At the PET-OMat-S (machine-learned potential) level, orthorhombic FeCoSe₃ in Cmc2₁, orthorhombic shows a formation energy from the elements of -0.3 eV atom⁻¹.

According to BEEF-vdW, FeCr2SnO6 in R3 (remark: doubtful: it includes the strain energy of another functional's geometry) has a formation energy from the elements of -1.6 eV atom⁻¹.

At the PBEsol level, cubic PuTl₃ in Pm-3m, cubic shows a formation energy from the elements of -0.2 eV atom⁻¹.

At the PBEsol level, orthorhombic Ta₄Co₃Ir₃Al₆ in Fmm2, orthorhombic (ordering with Fmm2 symmetry, 50% of pairs unlike) shows a formation energy from the elements of -0.3 eV atom⁻¹.

At the PBEsol level, rhombohedral KNdSe₂ in R-3m, rhombohedral (remark: not the ground state) shows a formation energy from the elements of -1.7 eV atom⁻¹.

According to PBEsol, MgCdHgS3 in C222 has a formation energy from the elements of -0.7 eV atom⁻¹.

At the r²SCAN+rVV10 level, tetragonal Hf₄Pd₄TlInSb₂ in I-4, tetragonal (remark: doubtful: it includes the strain energy of another functional's geometry) shows a formation energy from the elements of -0.7 eV atom⁻¹.

At the LDA level, rhombohedral MgNSe₃ in R-3, rhombohedral shows a formation energy from the elements of -0.2 eV atom⁻¹.

At the r²SCAN+rVV10 level, CrMn3Te8 in R-3m shows a formation energy from the elements of -0.4 eV atom⁻¹.

According to PBEsol, Sc3TaCo4 in P4/mmm has a formation energy from the elements of -0.3 eV atom⁻¹.

According to r2SCAN, trigonal ordered Mg₀.₂₅Cd₀.₇₅Se₀.₇₅Te₀.₂₅ in P3m1, trigonal has a formation energy from the elements of -0.9 eV atom⁻¹.

According to RPA@PBEsol, rhombohedral Li₅Ge in R32, rhombohedral (remark: doubtful: it includes the strain energy of another functional's geometry) has a formation energy from the elements of -0.2 eV atom⁻¹.

At the LDA level, YCrPt6 in P4/mmm shows a formation energy from the elements of -0.6 eV atom⁻¹.

At the MACE-MPA-0 (machine-learned potential) level, Mg2HgZnS4 in P3m1 shows a formation energy from the elements of -0.9 eV atom⁻¹.

At the TPSS level, trigonal IrAg₂CuAl₄ in P3m1, trigonal (remark: doubtful: it includes the strain energy of another functional's geometry) shows a formation energy from the elements of -0.3 eV atom⁻¹.

According to PBEsol, tetragonal CaCoRuGe₂ in I-4m2, tetragonal has a formation energy from the elements of -0.5 eV atom⁻¹.

According to HSE06, Cs2HfF6 in Fm-3m (remark: doubtful: it includes the strain energy of another functional's geometry) has a formation energy from the elements of -3.6 eV atom⁻¹.

According to HSE06, orthorhombic BaAg₂ZnSb in Imm2, orthorhombic has a formation energy from the elements of -0.4 eV atom⁻¹.

According to RPA@r²SCAN, orthorhombic IrAsS in Pmn2₁, orthorhombic has a formation energy from the elements of -0.7 eV atom⁻¹.

According to PBEsol, monoclinic Zr₂Au₄Ag₃ in C2/m, monoclinic has a formation energy from the elements of -0.4 eV atom⁻¹.

According to PBEsol, monoclinic Au₃In₃S₃Te₂Se in Cm, monoclinic has a formation energy from the elements of -0.2 eV atom⁻¹.

At the WC level, Ti3MnS6 in R-3 (remark: doubtful: it includes the strain energy of another functional's geometry) shows a formation energy from the elements of -1.4 eV atom⁻¹.

At the MS-PBEl level, HfSn3TeS7 in Pm (remark: doubtful: it includes the strain energy of another functional's geometry) shows a formation energy from the elements of -0.6 eV atom⁻¹.

According to SG4, tetragonal MoRu₂RhAl₂ in P4mm, tetragonal has a formation energy from the elements of -0.5 eV atom⁻¹.

At the r2SCAN level, rhombohedral Cd₃Pb₄S₃Se₄ in R3m, rhombohedral (remark: doubtful: it includes the strain energy of another functional's geometry) shows a formation energy from the elements of -0.6 eV atom⁻¹.

At the r2SCAN level, trigonal Nb₃Co₈Pt in P3m1, trigonal shows a formation energy from the elements of -0.2 eV atom⁻¹.

According to PBEsol, monoclinic Al₃P₂As in C2/c, monoclinic has a formation energy from the elements of -0.3 eV atom⁻¹.

According to HSE06, monoclinic Mg₂Al₂ZnS₆ in C2/m, monoclinic (remark: doubtful: it includes the strain energy of another functional's geometry) has a formation energy from the elements of -1.2 eV atom⁻¹.

According to HSE06, PtPdIr6Si4 in Pm (remark: doubtful: it includes the strain energy of another functional's geometry) has a formation energy from the elements of -0.6 eV atom⁻¹.

According to optB88-vdW, CaMgSn2Al in I-4m2 has a formation energy from the elements of -0.3 eV atom⁻¹.

According to r²SCAN-L, orthorhombic TaV₂C₂ in Immm, orthorhombic has a formation energy from the elements of -0.6 eV atom⁻¹.

According to vdW-DF, tetragonal Pd₇Al in I4/mmm, tetragonal (remark: doubtful: it includes the strain energy of another functional's geometry) has a formation energy from the elements of -0.3 eV atom⁻¹.